DFT results

When an In atom (bonded to 5 O; to 6 O without the defect; 3.03 Å from the defect) at an O vacancy holding one H (charge +1; as H on metal; the missing O was bonded to 2 In and 2 Zn; nearest metals Zn at 1.7 Å, Zn at 2.0 Å, In at 2.1 Å, In at 3.0 Å and In at 3.5 Å) in amorphous InGaZnO4 (cooled at 270 K/ps) is calculated with LAK on r2SCAN geometries (remark: such values missed their lab check, which had only other elements; a learned potential made the glass; the sign means little, as η is near 1), the quadrupole coupling C_Q of ¹¹⁵In is 295 MHz.
We ran LAK on r2SCAN geometries on an In atom (bonded to 6 O; 3.85 Å from the defect) at interstitial H (charge -1; as H on metal; nearest metals In at 1.9 Å, In at 1.9 Å, In at 2.5 Å, In at 2.8 Å and Zn at 3.3 Å) in amorphous InGaZnO_x (In/Ga/Zn molar ratio 5/1/3) (remark: such values missed their lab check, which had only other elements; a learned potential made the glass; usually not the lowest form at this charge) and found that its quadrupole coupling C_Q of ¹¹⁵In is -162 MHz.
We ran r2SCAN on an In atom (bonded to 6 O at 2.12 to 2.33 Å) in amorphous InGaZnO_x (In/Ga/Zn molar ratio 2/2/1) (defect-free quenched configuration #8) (remark: such values missed their lab check, which had only other elements; a learned potential made the glass; the sign means little, as η is near 1) and found that its quadrupole coupling C_Q of ¹¹⁵In is 160 MHz and its field-gradient asymmetry η is 0.93.
When an In atom (bonded to 7 O; 3.66 Å from the defect) at an O vacancy holding one H (charge +1; as H on metal; the missing O was bonded to 3 In and 1 Zn; nearest metals In at 1.9 Å, In at 2.2 Å, In at 2.3 Å, Ga at 3.5 Å and Zn at 3.5 Å) in amorphous InGaZnO_x (In/Ga/Zn molar ratio 2/1/1) is calculated with HSE06 on r2SCAN geometries (remark: such values missed their lab check, which had only other elements; a learned potential made the glass; includes a lasting rearrangement of the glass), the quadrupole coupling C_Q of ¹¹⁵In is -107 MHz.
When an In atom (bonded to 5 O; 3.89 Å from the defect) at an O vacancy holding one H (charge -1; as H on metal; the missing O was bonded to 2 In and 2 Ga; nearest metals Ga at 2.0 Å, In at 2.1 Å, In at 2.2 Å, Ga at 2.2 Å and In at 3.5 Å) in amorphous InGaZnO_x (In/Ga/Zn molar ratio 3/2/1) is calculated with LAK on r2SCAN geometries (remark: such values missed their lab check, which had only other elements; a learned potential made the glass; metals trap two of the electrons, and in HSE06 such forms are almost never as stable as charge +1), the quadrupole coupling C_Q of ¹¹⁵In is 288 MHz.
When an In atom (bonded to 4 O and 1 H; to 5 O without the defect; 2.16 Å from the defect) at an O vacancy holding one H (charge +1; as H on metal; the missing O was bonded to 3 In; nearest metals In at 2.1 Å, In at 2.3 Å, In at 2.5 Å, In at 3.1 Å and In at 3.2 Å) in amorphous InZnO_x (In/Zn = 5/1) is calculated with HSE06 on r2SCAN geometries (remark: such values missed their lab check, which had only other elements; a learned potential made the glass), the quadrupole coupling C_Q of ¹¹⁵In is 472 MHz.
We ran r2SCAN on an In atom (neighbours O at 2.09, 2.13, 2.16, 2.17 and 2.35 Å; H at 1.90 Å; nearest metal In at 3.05 Å; 1.9 Å from the defect) at interstitial H (charge -1; as H on metal; nearest metals In at 1.9 Å, In at 2.0 Å, In at 3.2 Å, In at 3.4 Å and In at 3.5 Å) in amorphous InGaO_x (In/Ga = 3/1) (remark: such values missed their lab check, which had only other elements; a learned potential made the glass; usually not the lowest form at this charge) and found that its quadrupole coupling C_Q of ¹¹⁵In is 107 MHz and its field-gradient asymmetry η is 0.83.
We ran LAK on r2SCAN geometries on an In atom (bonded to 5 O; 3.75 Å from the defect) at an O vacancy holding two H (charge +2; as one H on metal and a hydroxyl; the missing O was bonded to 1 In, 1 Ga and 1 Zn; nearest metals Zn at 1.7 Å, Ga at 2.0 Å, In at 2.8 Å, Zn at 3.3 Å and Zn at 3.3 Å) in amorphous InGaZnO_x (In/Ga/Zn molar ratio 5/1/6) (remark: such values missed their lab check, which had only other elements; a learned potential made the glass) and found that its quadrupole coupling C_Q of ¹¹⁵In is -221 MHz.
We ran HSE06 on r2SCAN geometries on an In atom (bonded to 6 O at 2.09 to 2.27 Å) in amorphous InGaZnO_x (In/Ga/Zn molar ratio 10/1/1) (defect-free quenched configuration #3) (remark: such values missed their lab check, which had only other elements; a learned potential made the glass) and found that its quadrupole coupling C_Q of ¹¹⁵In is 242 MHz.
We ran HSE06 on r2SCAN geometries on an In atom (bonded to 4 O; to 6 O without the defect; 3.20 Å from the defect) at an O vacancy holding two H (charge +2; as one H on metal and a hydroxyl; the missing O was bonded to 4 In; nearest metals In at 2.1 Å, In at 2.2 Å, In at 2.3 Å, In at 2.7 Å and In at 3.6 Å) in amorphous InGaZnO_x (In/Ga/Zn molar ratio 4/1/1) (remark: such values missed their lab check, which had only other elements; a learned potential made the glass; includes a lasting rearrangement of the glass) and found that its quadrupole coupling C_Q of ¹¹⁵In is -343 MHz.
We ran LAK on r2SCAN geometries on an In atom (bonded to 6 O at 2.14 to 2.34 Å) in amorphous In-Ga-Zn oxide (In:Ga:Zn = 4:2:3) (defect-free, quenched sample 5) (remark: such values missed their lab check, which had only other elements; a learned potential made the glass) and found that its quadrupole coupling C_Q of ¹¹⁵In is -167 MHz.
When an In atom (bonded to 5 O; 3.98 Å from the defect) at an O vacancy (charge +2; the missing O was bonded to 4 Zn; nearest metals Zn at 2.2 Å, Zn at 2.3 Å, Zn at 2.5 Å, Zn at 2.6 Å and Zn at 2.7 Å) in amorphous InGaZnO_x (In/Ga/Zn molar ratio 1/3/6) is calculated with HSE06 on r2SCAN geometries (remark: such values missed their lab check, which had only other elements; a learned potential made the glass), the quadrupole coupling C_Q of ¹¹⁵In is -284 MHz.
When an In atom (bonded to 5 O at 2.05 to 2.40 Å) in amorphous In2O3 (defect-free, quenched sample 2) is calculated with LAK on r2SCAN geometries (remark: such values missed their lab check, which had only other elements; a learned potential made the glass; the sign means little, as η is near 1), the quadrupole coupling C_Q of ¹¹⁵In is -219 MHz.
When an In atom (bonded to 5 O; 3.61 Å from the defect) at an O vacancy holding one H (charge +1; as H on metal; the missing O was bonded to 3 In and 1 Zn; nearest metals Zn at 2.0 Å, In at 2.2 Å, In at 2.5 Å, In at 2.5 Å and In at 3.6 Å) in amorphous In-Ga-Zn oxide (In:Ga:Zn = 3:1:2) is calculated with r2SCAN (remark: such values missed their lab check, which had only other elements; a learned potential made the glass), the quadrupole coupling C_Q of ¹¹⁵In is -402 MHz and the field-gradient asymmetry η is 0.71.
When an In atom (bonded to 5 O; 2.69 Å from the defect) at an O vacancy holding two H (charge +2; as one H on metal and a hydroxyl; the missing O was bonded to 3 Ga; nearest metals Ga at 1.8 Å, Ga at 2.4 Å, Ga at 2.8 Å, Ga at 2.9 Å and Ga at 3.1 Å) in amorphous InGaZnO_x (In/Ga/Zn molar ratio 1/4/1) is calculated with HSE06 on r2SCAN geometries (remark: such values missed their lab check, which had only other elements; a learned potential made the glass), the quadrupole coupling C_Q of ¹¹⁵In is -250 MHz.
When an In atom (bonded to 5 O; 3.27 Å from the defect) at interstitial H (charge -1; as H on metal; nearest metals Zn at 1.5 Å, In at 2.0 Å, In at 3.3 Å, Zn at 3.6 Å and In at 3.7 Å) in amorphous InGaZnO_x (In/Ga/Zn molar ratio 1/1/2) is calculated with r2SCAN (remark: such values missed their lab check, which had only other elements; a learned potential made the glass; usually not the lowest form at this charge; includes a lasting rearrangement of the glass; the sign means little, as η is near 1), the quadrupole coupling C_Q of ¹¹⁵In is 124 MHz and the field-gradient asymmetry η is 0.93.
We ran LAK on r2SCAN geometries on an In atom (bonded to 5 O and 1 H; to 6 O without the defect; 2.05 Å from the defect) at an O vacancy holding one H (charge +1; as H on metal; the missing O was bonded to 3 In and 1 Ga; nearest metals Ga at 1.8 Å, In at 2.3 Å, In at 2.4 Å, Ga at 3.2 Å and In at 3.3 Å) in amorphous InGaO_x (In/Ga = 1/1) (remark: such values missed their lab check, which had only other elements; a learned potential made the glass) and found that its quadrupole coupling C_Q of ¹¹⁵In is -168 MHz.
When an In atom (bonded to 6 O at 2.06 to 2.50 Å) in amorphous InGaZnO_x (In/Ga/Zn molar ratio 1/2/1) (defect-free quenched configuration #4) is calculated with r2SCAN with semicore states (remark: such values missed their lab check, which had only other elements; a learned potential made the glass), the quadrupole coupling C_Q of ¹¹⁵In is 246 MHz.
We ran r2SCAN with semicore states on an In atom (bonded to 5 O at 2.06 to 2.38 Å) in amorphous In-Ga-Zn oxide (In:Ga:Zn = 3:1:1) (defect-free, quenched sample 1) (remark: such values missed their lab check, which had only other elements; a learned potential made the glass) and found that its quadrupole coupling C_Q of ¹¹⁵In is 235 MHz.
We ran HSE06 on r2SCAN geometries on an In atom (bonded to 6 O; 3.57 Å from the defect) at an O vacancy holding two H (charge 0; as two H on metals; the missing O was bonded to 1 In and 2 Ga; nearest metals Ga at 1.8 Å, In at 2.1 Å, Ga at 2.5 Å, Zn at 3.3 Å and Ga at 3.4 Å) in amorphous InGaZnO_x (In/Ga/Zn molar ratio 2/3/1) (remark: such values missed their lab check, which had only other elements; a learned potential made the glass) and found that its quadrupole coupling C_Q of ¹¹⁵In is 126 MHz.
When an In atom (bonded to 6 O at 2.11 to 2.30 Å) in amorphous InZnO_x (In/Zn = 1/1) (defect-free quenched configuration #2) is calculated with HSE06 on r2SCAN geometries (remark: such values missed their lab check, which had only other elements; a learned potential made the glass), the quadrupole coupling C_Q of ¹¹⁵In is 181 MHz.